hexagonal CaMn2Al9 (space group P6/mmm, #191) by DFT (r2SCAN) => Mn 3d orbital occupancy per atom 6.0, occupied Mn 3d band center relative to the Fermi level -2.21 eV, Al 3p orbital occupancy per atom 2.2, occupied Al 3p band center relative to the Fermi level -3.83 eV
Rb2Th2Se5 (space group Cmce) by r2SCAN+rVV10 => Rb 4p orbital occupancy per atom 6.0, occupied Rb 4p band center relative to the valence band maximum -10.68 eV, Th 6d orbital occupancy per atom 2.3, Th 5f orbital occupancy per atom 0.6, occupied Th 5f band center relative to the valence band maximum -1.46 eV, Se 4p orbital occupancy per atom 4.7